Calculated properties

crystal & case & functional & remark & isotropic ¹⁷O hyperfine coupling a [MHz] & axial ¹⁷O hyperfine coupling b (A∥ = a + 2b) [MHz] & quadrupole coupling eQVzz/h of ¹⁷O [MHz] & field-gradient asymmetry η & net spin on the atom (in its Voronoi cell) [electrons] & net s spin on the atom (in its PAW sphere) [electrons] \\
\hline
low quartz (O$_2$Si) & O vacancy (VO), charge +1, spin 1/2, about C1 symmetry, nucleus: O with 2 Si at 1.61 to 1.62 Å, 1.62 Å from the atom with the most spin, the 2nd highest in isotropic coupling's size of 3 such & HSE06 & this charge is never the stable one & -87.9 & -7.06 & -5.60 & 0.17 & 0.052 & 0.010 \\